crystal & space group & system & theory & remark & directionally averaged hole effective mass (harmonic mean) [m0] \\
\hline
CHF$_3$ & #173 & at a pressure of 3 GPa & rVV10 & doubtful & 6.215 \\